Computed values

We ran PBEsol on Rh<sub>8</sub>Ni (space group I4/mmm) and found that its E<sub>f</sub> is 0.03 eV/atom.
We ran r2SCAN+D3(BJ) on an isolated sheet of W<sub>3</sub>Mo<sub>2</sub>S<sub>10</sub> (space group Cm) (layer number N = 1) and found that its E<sub>f</sub> is -0.95 eV/atom.
When Sc<sub>5</sub>SeS<sub>5</sub> (space group C2/m) is calculated with PBEsol, the E<sub>f</sub> is -1.98 eV/atom.
We ran r2SCAN+SOC on Ca<sub>4</sub>AgAu<sub>3</sub>Pb<sub>8</sub> (space group I-42m) (remark: doubtful: it includes the strain energy of another functional's geometry) and found that its E<sub>f</sub> is -0.43 eV/atom.
We ran LDA on FeIr<sub>2</sub>Al<sub>4</sub> (space group P4/mmm) (remark: doubtful: it includes the strain energy of another functional's geometry) and found that its E<sub>f</sub> is -0.69 eV/atom.
When HfV2O7 (space group Pa-3) is calculated with rev-vdW-DF2 (remark: doubtful: it includes the strain energy of another functional's geometry), the E<sub>f</sub> is -2.88 eV/atom.
When NbPt<sub>3</sub>Al<sub>2</sub> (space group P4/mmm) is calculated with r2SCAN, the E<sub>f</sub> is -0.91 eV/atom.
We ran PBEsol+D3 on Cd3HgS4 (space group Amm2) (remark: doubtful: it includes the strain energy of another functional's geometry) and found that its E<sub>f</sub> is -0.57 eV/atom.
When SrMg<sub>5</sub>Pd<sub>2</sub> (space group Immm) is calculated with mBEEF (remark: doubtful: it includes the strain energy of another functional's geometry), the E<sub>f</sub> is -0.50 eV/atom.
When Cd<sub>4</sub>SSe<sub>3</sub> (space group Amm2) is calculated with HSE06, the E<sub>f</sub> is -0.75 eV/atom.
We ran PBEsol on BeZn2Hg2Te5 (space group P1) and found that its E<sub>f</sub> is -0.27 eV/atom.
We ran PET-OMat-S (machine-learned potential) on InGa<sub>5</sub>As<sub>3</sub>Sb<sub>3</sub> (space group Cm) and found that its E<sub>f</sub> is -0.20 eV/atom.